DFT results

Crystal, System, Theory, Remark, Defect level (0/-2) measured from the valence band edge of monoclinic HfO2 [eV], Energy of the monoclinic HfO2 CBM above the (0/-2) defect transition level [eV], Thermodynamic charge-state transition energy (0/-2) measured from the valence band top of amorphous SiO2 [eV], Energy from the 0/-2 transition level up to the amorphous SiO2 CBM [eV]
interstitial O near the interface of monoclinic HfO2(001) on amorphous SiO2, "2.2 Å into the monoclinic HfO2 from interface 1, bonded to 2 Hf + 1 O at charge +2, bonded to 2 Hf + 1 Si at charge -2", HSE06, one site in one model; the defect moves or rebonds away from this site; not converged with the cell's size; its depth differs with its charge; this method missed its lab check, 1.98, 3.70, 2.52, 4.95